Computed values

formula & system & theory & d$_{min}$(N–O) at the defect [Å] \\
\hline
monoclinic HfO$_2$ & $\mathrm{Sn_{Hf}}$–$\mathrm{N_{i}}$, q = +1, point group C1 & HSE06 at r2SCAN's lattice & 1.428 \\